Calculated properties

| compound | space group | functional | real permittivity ε′ at 633 nm | imaginary relative permittivity (2nk) at 633 nm |
|---|---|---|---|---|
| LaAg3Au | #107 | r2SCAN meta-GGA | -9.0 | 12 |
| LaAu4Al8Si | #139 | r2SCAN meta-GGA | 3.2 | 13 |
| EuC10 | #204 | r2SCAN meta-GGA | 1.1 | 15 |
| Rh2CuAl4 | #123 | r2SCAN meta-GGA | -9.3 | 4.1 |